Computed values

VTiHf₂O₈ (space group P2/m, #10) | DFT (PBE) | lattice parameter along the a axis: 4.711 Å | lattice parameter b: 3.132 Å | c-axis lattice parameter: 9.425 Å